Simulation summary

PBE predicts that InN4ScY2 (#160) ((11-20) plane strained biaxially by +1%, remaining dimensions unchanged) has a hole effective mass (harmonic mean over directions) of 0.443 m₀, an elastic strain energy of 3.138 meV atom⁻¹ and an average of the two in-plane principal stresses (tension taken as positive) of 3.846 GPa.

HSE06@PBE predicts that Bi2O8SbTa (#71) has a calculated bandgap energy of 1.5 eV.

MEAM (force field) gives Co11Ti5 (#99) a Voigt–Reuss–Hill shear modulus of 68.18 GPa, a modulus of elasticity (Hill average) of 181.9 GPa, an elastic stiffness coefficient c11 of 247.6 GPa, an elastic stiffness coefficient c12 of 144.3 GPa, an elastic stiffness coefficient c13 of 161.8 GPa and an elastic stiffness coefficient c33 of 213.5 GPa.

HSEsol gives CeORbSe (#25) (+3.6% isotropic strain within the (001) plane) a highest spin moment of any atom of 0.886 μ_B.

PBE gives ordered Ta0.5Nb0.5O2 (#65) a mean atomic volume of 12 Å³/atom.

PET-OMAD-S (machine-learned potential) gives MoScTi6 (#187) a formation energy of 0.1 eV per atom.

PBE predicts that a free-standing 2D crystal of MoSTe (remark: doubtful) has an E_vac − E_CBM of 3.4 eV.

LDA predicts that MgCdO2 (P4/nmm) has a formation energy of -1.9 eV per atom.